Calculated properties

Ca6Ag2P (space group P21/c) was studied in r²SCAN, where its ⟨q_Bader⟩(Ca) equals 1.19 e, its ⟨q_Bader⟩(Ag) equals -2.49 e and its ⟨q_Bader⟩(P) equals -2.19 e.